[r2SCAN+rVV10] amorphous CaMgSi2O6, reaction Ca-O + H2O → Ca-OH + H-O of one molecule with one Ca-O bond, at one 2.24 Å bond picked for a low transition state, with the attacked Ca bonded to 5 O, and the leaving O to 1 Si, 1 Mg and 1 Ca at angles of 99° and 107° to the bond, at the transition state (remark: a learned potential made the glass; other bonds change too; the attacked bond doesn't fully break): attacked-Ca Bader charge = 1.62 e, leaving O Bader charge = -1.53 e, Bader effective charge of the O atom originating from the molecule = -1.40 e, net Bader charge on the transferring H = 0.63 e